{"compound": "Cu2Ni2Ca3As4", "space_group": "P-3m1, no. 164", "method": "DFT-HSE06", "calculated electronic band gap [eV]": 0.00}
{"compound": "U2CaSrO8", "space_group": "R-3m, no. 166", "method": "DFT-r2SCAN", "elastic tensor component C11 [GPa]": 226, "elastic tensor component C12 [GPa]": 144, "elastic tensor component C13 [GPa]": 98.1, "elastic tensor component C33 [GPa]": 227, "elastic tensor component C44 [GPa]": 90.2, "elastic tensor component C14 [GPa]": -15.6}
{"compound": "Zn2Cu5Ce2", "space_group": "R-3m, no. 166", "method": "DFT-r2SCAN", "net magnetic moment μ [μB/atom]": 0.11}
{"compound": "Bi4Pd3Sr2", "space_group": "I4/mmm, no. 139", "method": "r2SCAN+rVV10", "absorption cross section per unit volume of a small sphere in water from 400 to 700 nm [μm²/μm³]": 25, "absorption cross section per unit volume of a small sphere in water from 700 to 1350 nm [μm²/μm³]": 5.2}
{"compound": "Nb3Y2Ge4", "space_group": "Pnma, no. 62", "method": "DFT-r2SCAN", "elastic tensor component C11 [GPa]": 265, "elastic tensor component C12 [GPa]": 70.2, "elastic tensor component C13 [GPa]": 69.8, "elastic tensor component C22 [GPa]": 259, "elastic tensor component C23 [GPa]": 84.6, "elastic tensor component C33 [GPa]": 238}
{"compound": "Ga5Sr2Ge", "space_group": "Cmcm, no. 63", "method": "DFT-r2SCAN", "interband imaginary permittivity ε″ at 3 eV": 16, "interband imaginary permittivity ε″ at 5 eV": 6.0}
{"compound": "AuAg2Ca8", "space_group": "C2/m, no. 12", "method": "DFT-r2SCAN", "real part of the dielectric function at 633 nm": -10, "optical dielectric constant (imaginary part, 633 nm)": 5.9}
{"compound": "Cm2O2Se", "space_group": "P-3m1, no. 164", "method": "DFT-r2SCAN", "hole effective mass in the ab plane [m_0]": 0.76, "hole eff. mass (c direction) [m_0]": 4.0}